First-principles data

Compound	Space group	Case	Method	Remark	Result
N vacancy in the near-interface region of Si3N4 on polar-face GaN	-	1.8 Å into the amorphous Si3N4 from interface 2, the N face, (000-1), of GaN against Si3N4, at a site bonded to 3 Si	hybrid DFT (HSE06)	one site in one model; a metastable level; this method missed its lab check; includes rebonding	vertical CTL from q = 0 to q = +1 with respect to the GaN VBM 1.73 eV; energy gained by relaxing the defect in charge state +1 from the geometry of charge state 0 1.32 eV; 1D configuration coordinate offset ΔQ, charge states +1/0 3.7 amu^½ Å
gaseous PtS2	-	name: platinum disulfide	binary-encounter-Bethe (BEB) theory on G0W0 levels//ωB97X-D3(BJ)	not checked against measurements; spin-contaminated	total electron-impact ionization cross section at 70 eV 13.8 Å²; total electron-impact ionization cross section at 100 eV 13.2 Å²; total electron-impact ionization cross section at 200 eV 10.3 Å²; total electron-impact ionization cross section at 500 eV 5.94 Å²; total electron-impact ionization cross section at 1000 eV 3.58 Å²
bare TiSi2 (001) substrate (C54 phase)	-	surface Ti atom (bonded to 8 Si, and to Cl of the adsorbate; 0.1 Å above the adsorbate-free surface's top heavy atom; one of 2 alike) beside reacted SiCl2 (split into Si (on Si and Ti) and 2 × Cl (on Ti)), coverage 0.64 per nm²	r2SCAN on r2SCAN+rVV10 geometries	the thin slab distorts; the surface is metastable, as it has a lower form; other products may be lower	Ti Bader charge (ground state) 1.39 e; Bader atomic charge q(Ti) in the core-hole final state, hole charge counted 0.99 e; initial-state Ti 2p3/2 CLS range over like atoms (max − min) 0.11 eV
Ni(N,N'-diisopropylacetamidinate)2* → Ni(CH3CH(CH3)NC(CH3)NC(CH3)CH3)(N,N'-diisopropylacetamidinate)* + H* on Al/Ni-terminated NiAl(110) precovered with 4.9 C2H5 per nm²	-	1.64 nm² cell, iPr-amd: N,N'-diisopropylacetamidinate	harmonic transition-state theory on RPBE//rev-vdW-DF2	the barrier may be too high, as the path starts above the reactants' lowest state; may be too fast, as any rise to the separated fragments isn't counted; the reactant is unbound in this method, so this means little	log₁₀ of the forward rate constant kf (s⁻¹) at 200 °C -13.3; log₁₀ of the forward rate constant kf (s⁻¹) at 300 °C -8.9; log₁₀ of the forward rate constant kf (s⁻¹) at 400 °C -5.7
HfZrO4	Pc	F on O's site next to Ga on Hf's site, polar orthorhombic phase, Hf and Zr in alternate (001) planes, charge +1, spin 1/2, on the O site with 2 Hf and 1 Zr at a mean 2.11 Å, about C1 symmetry, nucleus: O with 1 Ga at 1.95 Å and 2 Zr at 2.05 to 2.20 Å, 2.76 Å from the atom with the most spin	hybrid DFT (HSE06)	a lower, rearranged state exists	a_iso(¹⁷O) -4.12 MHz; ¹⁷O anisotropic HFCC A_aniso (A∥ = A_iso + 2A_aniso) -4.82 MHz; ¹⁷O NQCC -3.02 MHz; EFG asymmetry (Vxx − Vyy)/Vzz 0.68; atomic spin population (Voronoi partitioning) 0.025 electrons; atomic s spin population ρs (PAW sphere) 0.001 electrons
bare tetragonal W2N(001), of the β-Mo2N type	-	ordered monolayer of the amine C18H39N (R-NH2 → RNH2*, R = octadecyl), 3.64 molecules per nm², 2 per cell	r2SCAN+rVV10 on rev-vdW-DF2 geometries	not checked against measurements; the uncoated surface has a lower, rebuilt form	grafting energy per molecule from the vapour onto the ungrafted surface (favourable when negative) -2.98 eV
RhAl (CsCl prototype), Σ5 (310)[001] symmetric tilt GB, Ta on Al site	-	most stable site, one solute atom per 0.84 nm²	DFT (r2SCAN)	-	shortest Ta–Rh interatomic distance involving the solute 2.66 Å; shortest Ta–Al interatomic distance involving the solute 3.01 Å; Ta solute Voronoi volume 15.9 Å^3
α-cristobalite SiO2 (101) with silanol number αOH = 4.9 nm⁻² (single silanols)	-	O atom (in C2H7O3Si; bonded to O and Si) of the adsorbed product of the step O-SiHMe2* + O3 → O-SiMe2(OOOH)* (earlier: SiH2Me2 binds at O-H and loses H as H2), coverage 0.61 per nm²	PBEsol ΔSCF on r2SCAN+rVV10 geometries	not checked against measurements; the product may have lower forms	O 1s core-level shift with respect to O bound to another O in gaseous O3 -3.34 eV
subsurface interstitial N under the stepped Rh(211) surface	-	1.4 N atoms/nm², most stable site up to 2.15 Å deep	rev-vdW-DF2	-	largest host-lattice atomic displacement u_max 0.83 Å; elastic strain energy stored in the host lattice 1.32 eV
N on O's site near the interface of amorphous Al2O3 on amorphous InGaZn4O7	-	2.2 Å into the amorphous InGaZn4O7 from interface 1, at a site bonded to 4 Zn	hybrid DFT (HSE06)	one site in one model; a metastable level; the glass itself may hold the carrier; includes a wider rearrangement of the stack; not converged with the cell's size; this method missed its lab check; includes rebonding	vertical CTL (+3 → +4) referenced to the VBM of a-InGaZn4O7 -0.31 eV; energy gained by relaxing the defect in charge state +4 from the geometry of charge state +3 2.09 eV; 1D configuration coordinate offset ΔQ, charge states +4/+3 21.1 amu^½ Å
zinc-blende Si0.5Ge0.5	-	Cd-for-Si substitution (Cd(Si)), an ordered alloy, charge 0, spin 1, about C3v symmetry, nucleus: Ge with 4 Si at 2.40 to 2.41 Å, 3.81 Å from the atom with the most spin, mean of 6 alike	DD-PBE0 on HSE06 geometries	the ground state is unsure; probably depends on the cell's size; the isotropic part lacks core polarization	⁷³Ge isotropic HF parameter a -2.06 MHz; anisotropic ⁷³Ge hyperfine coupling constant b (A∥ = a + 2b) -0.96 MHz
wz-BeO with a cation-site Zn concentration of 4.17%	-	stress-free, one quasi-random Be46Zn2O48 cell, uniform polarization reversal through the layered hexagonal structure	r2SCAN+rVV10	not checked against measurements	switching barrier Eb 286.0 meV per formula unit; ΔE between final and initial polarization states, E_final − E_initial, with dopants kept on their original sites 0.0 meV per formula unit
Hf0.5Zr0.5O2 (polar orthorhombic Pca2₁) doped with Ag on 6.25% of the cation sublattice and charge-balanced by vacancies on 4.69% of O sites	-	stress-free, one quasi-random Hf15Zr15Ag2O61 cell	r2SCAN+rVV10	-	average transverse effective charge Z*T of Ag 1.29 e; average transverse effective charge Z*T of Hf 5.19 e; average transverse effective charge Z*T of Zr 5.31 e; average transverse effective charge Z*T of O -2.62 e
hexagonal La2O3	P-3m1	F on O's site next to Sr on La's site, charge +1, spin 1/2, on the O site with 6 La at a mean 2.73 Å, about C1 symmetry, nucleus: F with 5 La at 2.79 to 2.83 Å, 1 Sr at 2.82 Å and 6 O at 3.05 to 3.18 Å, part of the defect, 3.98 Å from the atom with the most spin	hybrid DFT (HSE06)	a lower, rearranged state exists; in a test radical the isotropic part was over 25% off the all-electron value	smallest-magnitude ¹⁹F HFC tensor principal component 1.13 MHz; middle-magnitude ¹⁹F HFC tensor principal component -1.18 MHz; largest-magnitude principal value of the ¹⁹F hyperfine tensor -1.67 MHz; core-polarisation correction to a_iso(¹⁹F) 0.06 MHz
gas-phase dissociative ionization e⁻ + CoF(iPr-amd) → CoF + iPr-amd⁺ (rearranged) + 2 e⁻	-	iPr-amd: N,N'-diisopropylacetamidinato	r2SCAN-D4//ωB97X-D3(BJ)	not checked against measurements; a ground state's spin is unsure	thermochemical onset at 0 K 9.70 eV
La/F co-substituted tetragonal HfO2 of space group P42/nmc, with La on 12.5% of cation sites and F on 6.25% of anion sites	-	stress-free, one quasi-random Hf28La4O60F4 cell	DFT (LDA)	the same calculation in r2SCAN+rVV10 missed its lab check; the tetragonal cell is distorted, and is tetragonal only on average	εr^S (static, mean) 28.2; smallest principal static relative permittivity, strain-clamped 23.7; intermediate principal static κ at fixed strain 27.2; greatest principal value of the static relative permittivity tensor at zero strain change 33.6